With r²SCAN, we obtain for the (1 0 0) orthorhombic Cs₂TlSb surface in Imm2, no. 44 (13.8 Å thin film) an E_vac − E_CBM of 1.48 eV.
With N12, we obtain for the (112̄0) rhombohedral ordered In₀.₂₅Al₀.₇₅Sb surface in R3m, no. 160 (11.1 Å thin film) an E_vac − E_CBM of 3.83 eV.
With mBEEF, we obtain for a sheet of monoclinic HfZrPtSe₆ in Cm, no. 8 (N = 2 layers) an E_vac − E_CBM of 4.83 eV.
With HSE, we obtain for the (0 1 0) orthorhombic MgHg₂Te₃ surface in Imm2, no. 44 (13.8 Å thin film) an E_vac − E_CBM of 4.20 eV.
Calculations on the (010) surface of Ba3Mg2As4 in C2/m (4.5 Å film) with GGA-PBEsol yield an E_vac − E_CBM of 2.21 eV.
Calculations on the (1 1 0) tetragonal ordered PbS₀.₆Se₀.₄ surface in I4/mmm, no. 139 (9.0 Å thin film) with HSE yield an E_vac − E_CBM of 3.33 eV.
Calculations on the (101̄0) trigonal MgZn₂F₆ surface in P3̄1m, no. 162 (17.7 Å thin film) with HSE yield an E_vac − E_CBM of 2.56 eV.
Calculations on the (112̄0) rhombohedral ordered Ga₀.₄Al₀.₆P₀.₂As₀.₈ surface in R3m, no. 160 (4.0 Å thin film) with r²SCAN yield an E_vac − E_CBM of 3.61 eV.
Calculations on a sheet of rhombohedral ScI₃ in R3̄, no. 148 (N = 4 layers) with r²SCAN+D3(BJ) yield an E_vac − E_CBM of 4.10 eV.
With HSE, we obtain for the (0 0 1) baryte-type CsMnO₄ surface (7.9 Å thin film) an E_vac − E_CBM of 4.56 eV.
Calculations on the (0 0 1) orthorhombic Y₂Se₃ surface in Fddd, no. 70 (18.1 Å thin film) with HSE yield an E_vac − E_CBM of 3.42 eV.
With r²SCAN+D3(BJ), we obtain for the (0 1 0) orthorhombic BaZnO₂ surface in Pna2₁, no. 33 (7.3 Å thin film) an E_vac − E_CBM of 1.60 eV.
Calculations on the (0 1 0) monoclinic ordered Ga₀.₅Al₀.₅BP₂ surface in Cm, no. 8 (3.5 Å thin film) with GGA-PBEsol yield an E_vac − E_CBM of 4.26 eV.
With HSE, we obtain for the (1 1 0) monoclinic Ac₂Cu₂O₅ surface in C2/m, no. 12 (7.8 Å thin film) an E_vac − E_CBM of 2.21 eV.
Calculations on a sheet of monoclinic ordered ScSbSe₁.₅Te₁.₅ in Cm, no. 8 (number of layers: 1) with vdW-DF3-opt1 (remark: doubtful) yield an E_vac − E_CBM of 4.31 eV.
With r²SCAN+D3(BJ)-ATM, we obtain for the (11-20) surface of CaCdPH in P63mc (8.4 Å film) an E_vac − E_CBM of 2.61 eV.